Computed values

Compound & Space group & Case & Theory & Remark & Result & expt. \\
\hline
MnPtAu$_2$ & P4/mmm & - & HSE06 hybrid DFT & not the ground state & mean density of states in a window of roughly ±0.2 eV centred on E$_F$ 0.144 states/eV per atom; spin polarisation in the vicinity of the Fermi level 1.54 %; largest on-site spin moment 4.551 μ_B & - \\
Mg$_2$NiGaO$_6$ & R3 & -1% equibiaxial strain in (0001) & MACE-MPA-0 (machine-learned potential) & - & mean atomic volume 9.9 Å³/atom & - \\
Mg$_3$Mn$_3$Se$_2$Te$_4$ & P3m1 & - & vdW-DF & - & calculated band gap 0.00 eV & - \\
Pu$_2$Rh$_2$In & P4/mbm & - & DFT (PBEsol) & - & mean atomic volume 20.2 Å³/atom & - \\
BaCaMnO$_4$ & I4mm & in the unit cell of BaSrMnO$_4$ & DFT (PBEsol) & - & magnetic moment per atom 0.00 μB/atom & - \\
InCr4NiSe8 & F-43m & - & PET-OMat-S (machine-learned potential) & - & Voigt–Reuss–Hill shear modulus 24.39 GPa; Hill-averaged Young's modulus 65.18 GPa; elastic stiffness c11 96.74 GPa; elastic stiffness c12 51.12 GPa; elastic stiffness c44 25.50 GPa; polycrystalline Poisson's ratio ν (Hill average) 0.336 & - \\
CoCu$_4$ & P4$_2$/m & - & DFT (PBEsol) & - & mean density of states in a window of roughly ±0.4 eV centred on E$_F$ 0.744 states/eV per atom; spin polarisation in the vicinity of the Fermi level -55.25 %; largest on-site spin moment 1.338 μ_B & - \\
C$_{14}$H$_8$Se$_2$ & P2$_1$/c & in the unit cell of C$_{14}$H$_8$S$_2$ & PET-OMAD-S+D3(BJ) (machine-learned potential) & - & Voigt–Reuss–Hill shear modulus 7.40 GPa; Hill-averaged Young's modulus 19.62 GPa; polycrystalline Poisson's ratio ν (Hill average) 0.327 & - \\
ordered PbS$_{0.25}$Se$_{0.75}$ & Cmmm & - & r2SCAN+rVV10 & - & calculated band gap 0.52 eV & - \\
MnFeGa & Pnma & - & SevenNet-l3i5 (machine-learned potential) & - & ΔH$_f$ -0.10 eV atom⁻¹ & - \\
Sr2CoReO6 & I4/m & - & r2SCAN meta-GGA & doubtful & largest on-site spin moment 2.651 μ_B & - \\
La$_3$Ni$_2$Sn$_7$ & Cmmm & -0.8% uniaxial strain parallel to [010] & SevenNet-0 (machine-learned potential) & - & mean atomic volume 25.0 Å³/atom & - \\
BaRu$_2$SbP & I4mm & - & HSE06 hybrid DFT & - & bulk modulus B 78 GPa & - \\
sodium indium bismuth iodide (Na2InBiI6) & R3 & +1% equibiaxial strain in (0001), other strain components zero & GLLB-SC & - & m$_e$* 0.88 m₀ & - \\
palmierite-type Ba3Nb2O8 & R-3m & +0.5% biaxial strain in the (0001) plane & HSE06 hybrid DFT & - & calculated band gap 6.14 eV & - \\
SmAgPb & P6$_3$mc & under +2.25% shear between [1$\bar{1}$00] and [0001] & DFT (PBEsol) & - & calculated band gap 0.00 eV & - \\
K3Na2Br5 & I4/mmm & on the lattice of K3In2Br5 & DFT (PBEsol) & - & directionally averaged hole effective mass (harmonic mean) 1.484 m₀ & - \\
NaLiRaSnS$_4$ & I$\bar{4}$ & in the unit cell of NaLiRaSnSe$_4$ & M06-2X & - & calculated band gap 5.36 eV & - \\
ordered AlTa$_{0.5}$Nb$_{0.5}$O$_4$ & P2 & - & MACE-MPA-0+D3(BJ) (machine-learned potential) & - & bulk modulus B 196 GPa & - \\
KTlPb$_2$Br$_6$ & R3 & - & PET-OMAD-S (machine-learned potential) & - & Voigt–Reuss–Hill shear modulus 5.17 GPa; Hill-averaged Young's modulus 14.24 GPa; elastic stiffness c11 30.03 GPa; elastic stiffness c12 18.81 GPa; elastic stiffness c13 17.04 GPa; elastic stiffness c33 18.23 GPa & - \\
ordered Sr$_{0.5}$Ba$_{0.5}$HfO$_3$ & P4/mmm & - & SevenNet-0 (machine-learned potential) & - & ΔH$_f$ -3.41 eV atom⁻¹ & - \\
LaB$_6$ & Pm$\bar{3}$m & - & DFT (PBEsol) & - & Θ$_D$ (elastic) 807.1 K; elastic stiffness c11 487.8 GPa; elastic stiffness c12 26.55 GPa; elastic stiffness c13 27.38 GPa; elastic stiffness c33 488.5 GPa; elastic stiffness c44 92.99 GPa & Debye temperature 396 K, C11 453.3 GPa (single crystal, 300 K, sound velocity), C12 18.2 GPa (single crystal, 300 K, sound velocity), C44 84 GPa (single crystal, 200 K, ultrasonic) \\
Ga4NP2As & Cm & -1.5% uniaxial strain along [001] & r2SCAN meta-GGA & - & maximum distance from N to its first-shell neighbors 2.137 Å; average strain perpendicular to the loading direction 0.352 % & - \\
ordered Mg$_{0.25}$Cd$_{0.5}$Hg$_{0.25}$S & I$\bar{4}$2m & +1.6% uniaxial strain parallel to [100] & r2SCAN meta-GGA & - & calculated band gap 1.58 eV & - \\
Ca2CrO3Cl & P4/nmm & - & HSE12 & - & calculated band gap 4.46 eV & - \\
Rb2LiBiF6 & Fm-3m & - & HSE06 hybrid DFT & - & ρ 4.959 g/cm3; mean nearest-neighbour (NN) spacing 2.330 Å; unit-cell parameter a 8.754 Å; mean Bi-site bond distance (CN = 6) 2.255 Å & - \\
AlYAu$_2$ & Fm$\bar{3}$m & - & r2SCAN meta-GGA & - & mean density of states in a window of roughly ±0.2 eV centred on E$_F$ 0.400 states/eV per atom; average Fermi velocity 8.471 10⁵ m/s; elastic stiffness c11 135.0 GPa; elastic stiffness c12 98.23 GPa; elastic stiffness c44 -10.57 GPa & - \\
W3S2Se4 & P3m1 & +1% uniaxial strain along [11-20] & HSE06+D3 & - & average strain perpendicular to the loading direction -0.151 % & - \\
sodium rhodium fluoride (NaRhF6) & R-3 & -0.5% equibiaxial strain in (0001) & r2SCAN meta-GGA & doubtful: the cell may not be fully relaxed & energy relative to the unstrained structure 0.223 meV per atom & - \\
HfRuRhIn & P$\bar{4}$3m & -1.5% equibiaxial strain in (111) & DFT (PBEsol) & - & calculated band gap 0.00 eV & - \\
Hf$_3$RhCo$_2$Al$_3$ & P$\bar{6}$2m & - & DFT (PBEsol) & - & lowest optical phonon frequency at Γ (imaginary shown as negative) 97.86 cm⁻¹ & - \\
C10H8Cl2CuI2N2 & P-1 & +1% uniaxial strain along [100] & optB88-vdW & - & directionally averaged hole effective mass (harmonic mean) 2.167 m₀; largest on-site spin moment 0.474 μ_B & - \\